With r2SCAN, we obtain for Ca2Ir2O7 (Fd-3m) a real permittivity ε′ at 633 nm of -0.38 and an imaginary part of the dielectric constant at a wavelength of 633 nm of 0.72.
With r2SCAN, we obtain for AgCu₇ (C2/m) an imaginary part of the dielectric constant at a wavelength of 633 nm of 7.7.
With r2SCAN, we obtain for Al₂IrRh (Fm-3m) a real permittivity ε′ at 633 nm of 0.42.
Calculations on Al₄CuFe₃ (P4/mmm) with r2SCAN yield a real permittivity ε′ at 633 nm of -1.2.